First-principles data

mBEEF predicts that CrCo4 [I4/m] (remark: doubtful) has a computed bandgap energy of 0.00 eV.
r²SCANh gives RbCd3ZnPAs2 [Pmm2] a computed bandgap energy of 0.98 eV.
HSE06 predicts that HgPbS [P3m1] has a computed minimum direct energy gap of 1.240 eV.
vdW-DF2 gives Ba2YO4 [I4/mmm] a computed bandgap energy of 0.00 eV.
PET-MAD-S 1.6 (machine-learned potential) gives zincblende zinc selenide (-2% biaxial strain in the (110) plane) a strain-induced change in total energy of 6.971 meV per atom and a half-trace of the in-plane stress tensor (compression negative) of -2.496 GPa.
PET-MAD-S 1.6 (machine-learned potential) predicts that Zn6S2Te3Se [Cm] has a formation enthalpy of -0.72 eV atom⁻¹.
r²SCAN predicts that MgYPt2 [P4/mmm] (remark: doubtful) has an intraband plasma energy for polarisation parallel to the c axis of 3.949 eV.
HSE06 gives Cd2HgSeTe2 [P1] a computed bandgap energy of 0.85 eV.
LDA predicts that SrPtSO6 [P312] has a ⟨ε∞⟩ of 4.713, a static refractive index n(0) averaged over directions of 2.171 and a Δn (ne − no) of -0.530.
PBEsol predicts that ordered Ga0.6Al0.4N [I-4m2] has a wavenumber of the lowest-lying optical phonon at the Brillouin zone centre (negative if imaginary) of 135.8 cm-1.
PBEsol+DMFT predicts that CoCuAl4 [R-3m] has a largest paramagnetic-state d-shell local moment at long times of 0.107 μ_B, an instantaneous d-shell moment (maximum over sites) of 1.300 μ_B and a quasiparticle mass renormalization of 1.150.
PBEsol+D3 gives Li2BaSe2 [I4/mmm] a formation enthalpy of -1.69 eV atom⁻¹.
vdW-DF predicts that CrIr3 [Pm-3m] has a magnetic moment per atom of 0.33 Bohr magnetons per atom.
r²SCAN0 predicts that SrBePH [P3m1] (on the lattice of CaBePH) has a computed bandgap energy of 2.80 eV.
BEEF-vdW predicts that CoAl3 [P4/mmm] (on the lattice of TiAl3) has a N(E) within ~0.2 eV of EF of 0.485 states/eV per atom and a ⟨vF⟩ of 5.950 10⁵ m/s.
HSE06 gives tungsten trisulfide (WS3) [P6/mmm] a mean atomic volume of 27.3 Å3/atom.